In6GaPAs6 (Cm), Sn replacing As (Sn(As)) (site 2 of 6), 1 out of 18 / r²SCAN+D3(BJ) (remark: doubtful: the moment doesn't fit the electron count, so bands are partly filled on this k-mesh) / total magnetization of the cell 0.556 μ_B / maximum spin magnetic moment on a single atom 0.080 μ_B
Rb2MgCl2I2 (I4/mmm), S replacing I (S(I)), 1 out of 10 / r²SCAN+D3(BJ) / total magnetization of the cell 1 μ_B / maximum spin magnetic moment on a single atom 0.660 μ_B
Ra2ZnTeO6 (Fm-3m), Ga substituting for Zn, 1 in 4 / hybrid DFT (HSE06) (remark: doubtful) / total magnetization of the cell 0.000 μ_B / maximum spin magnetic moment on a single atom 0.000 μ_B
trirutile Ta2VO6, P replacing O (P(O)) (site 2 of 2), 1 out of 24 / DFT (r2SCAN) (remark: not the ground state) / total magnetization of the cell 11 μ_B / maximum spin magnetic moment on a single atom 2.165 μ_B
Cs2VBr6 (Fm-3m), Sb replacing vanadium (Sb(V)), 1 out of 4 / N12-SX / total magnetization of the cell 4 μ_B / maximum spin magnetic moment on a single atom 1.270 μ_B
CaGa4O7 (C2/c), Cu replacing Ga (Cu(Ga)) (site 2 of 2), 1 out of 8 / r²SCAN+D3(BJ)-ATM / total magnetization of the cell 2 μ_B / maximum spin magnetic moment on a single atom 0.981 μ_B
Mn2CoO6, neutral missing O atom (V(O)) (next to 1 Co and 2 Mn) in a sheet, periodic cell with 27 atoms / DFT (r2SCAN) (remark: not the ground state) / total magnetization of the cell 21 μ_B / maximum spin magnetic moment on a single atom 2.690 μ_B
CsBC4N4 (C2/c), neutral missing B atom (V(B)), periodic cell with 40 atoms / optB88-vdW / total magnetization of the cell 1 μ_B / maximum spin magnetic moment on a single atom 0.171 μ_B
K3NaFeCl6 (R-3c), Cs replacing K (Cs(K)), 1 out of 12 / DFT (r2SCAN) / total magnetization of the cell 16 μ_B / maximum spin magnetic moment on a single atom 3.624 μ_B
PtNiC6N6 (Fm-3m), neutral C antisite on the N site (C(N)), periodic cell with 28 atoms / DFT (r2SCAN) / total magnetization of the cell 3 μ_B / maximum spin magnetic moment on a single atom 1.684 μ_B
MgY2HfO6 (P21/c), N substituting for O (site 3 of 3), 1 in 24 / DFT (PBEsol) / total magnetization of the cell 1 μ_B / maximum spin magnetic moment on a single atom 0.643 μ_B
potassium metatantalate (KTaO3) (C2/m), Ge replacing Ta (Ge(Ta)), 1 out of 6 / TASK / total magnetization of the cell 1 μ_B / maximum spin magnetic moment on a single atom 0.711 μ_B